{"formula": "substrate-free HfO2 film with a thickness of 6 cation layers, cut parallel to the (010) plane of the polar Pca21 crystal", "case": "polar along c, each face carrying 2 HF per 26 Å² surface cell", "xc": "r2SCAN+rVV10", "remark": "the same calculation in HSE06 missed its lab check; sensitive to the arrangement of H; the k-mesh can miss a band edge", "bulk-referenced ionization potential (average of the two surfaces) [eV]": 7.88}
{"formula": "a free-standing (100) film of 6 cation layers cut from antipolar orthorhombic (Pbca) ZrO2", "case": "indexed on a 10.1 × 5.3 × 5.1 Å cell, with 2 × (O replaced by 2 F) on each face per 27 Å² cell", "xc": "r2SCAN+rVV10", "remark": "not checked against measurements; the k-mesh can miss a band edge", "IP (average of both sides) [eV]": 7.84, "average electron affinity (EA) of the top and bottom surfaces [eV]": 3.66, "calculated band gap (counting any surface states) [eV]": 4.18}
{"formula": "freestanding (010)-oriented monoclinic Hf0.5Zr0.5O2 (P21/c) thin film with a thickness of 6 cation layers", "case": "cations ordered in alternating Hf and Zr planes, 2 HCl per surface, in-plane cell area 27 Å²", "xc": "one-shot HSE06 on r2SCAN+rVV10 orbitals and geometries", "remark": "this method missed its lab check; sensitive to the arrangement of H; the k-mesh can miss a band edge", "bulk-referenced ionization potential (average of the two surfaces) [eV]": 9.21}
{"formula": "free-standing (001)-cut membrane of rutile-structured TiO2 (P42/mnm) comprising 9 cationic layers", "case": "pristine surface", "xc": "r2SCAN+rVV10", "remark": "not checked against measurements; the k-mesh can miss a band edge", "IP (average of both sides) [eV]": 6.10, "average electron affinity (EA) of the top and bottom surfaces [eV]": 3.96, "calculated band gap (counting any surface states) [eV]": 2.15}